When Hf3SnS5Te3 (No. 156) is calculated with r2SCAN+rVV10, the calculated band gap is 0.00 eV. We ran DFT-PBEsol on Chevrel-phase UMo6S8 and found that its DOS within ~0.4 eV of E_F is 0.521 states/eV per atom, its near-E_F spin polarization is 76.96 % and its maximum spin magnetic moment on a single atom is 1.950 μB.